Computed values

- rhombohedral AlF₃, S atom occupying a F lattice site (S_F): r2SCAN with HSE06 band edges (remark: further charges may be stable) FWHM at 300 K of the luminescence from hole capture by a centre of charge -1 0.81 eV